Within r2SCAN, fcc Cu symmetric tilt Σ5 (310)/[001] GB with Y solute (solute on the Cu site 1.6 Å away from the interface plane, boundary area of 0.81 nm² per solute atom) (remark: this method missed its lab check) is found to have an impurity segregation energy with respect to the substitutional position in bulk Cu (negative = attractive) of -1.38 eV.